| Crystal | Case | Method | Remark | Result |
|---|---|---|---|---|
| substrate-free ZrO₂ film with a thickness of 8 cation layers, cut parallel to the (101) plane of the polar Pca21 crystal | polar axis c, with 2 H2O taken up on each face and 1 × (H⁺ taken off on the positive face and H⁺ added on the negative face) per 37 Å² cell | PBEsol on r2SCAN+rVV10 geometries | not checked against measurements; the bare film is only metastable | H₂O uptake energy per cell with respect to the clean slab (negative values favor uptake) -7.363 eV |
| substrate-free HfO₂ film with a thickness of 8 cation layers, cut parallel to the (101) plane of the polar Pca21 crystal | polar axis c, with 3 × (O replaced by NH) on each face per 36 Å² cell | LDA on r2SCAN+rVV10 geometries | not checked against measurements; includes the effect of the field from its faces' net charge; the bare film is only metastable; it may have no barrier to the lower form; only metastable | reaction energy ΔE per replacement of O with NH on the pristine film, consuming NH₃ and releasing H₂O (negative if favourable) 0.872 eV |